## NaBaInP2 [I-4m2]
HSEsol results
ΔH_f: -0.66 eV per atom

## SrCdI₄ [No. 12]
r2SCAN+rVV10 results
ΔH_f: -1.29 eV per atom

## Sr₂ZrCl₈ [No. 14]
r2SCAN+rVV10 results
ΔH_f: -2.54 eV per atom

## Ti₂Re₄Fe₇ [No. 166]
DFT-LDA results
ΔH_f: -0.19 eV per atom

## RbCuS [P63/mmc]
r2SCAN meta-GGA results
ΔH_f: -0.80 eV per atom

## Ti₄Ta₅Ru₉ [No. 164]
DFT (PBE) results
ΔH_f: -0.51 eV per atom

## Ni₄BeAl [No. 123]
r2SCAN meta-GGA results
ΔH_f: -0.43 eV per atom

## Cd₂Al₆Se₂S₉ [No. 1]
r2SCAN meta-GGA results
ΔH_f: -1.14 eV per atom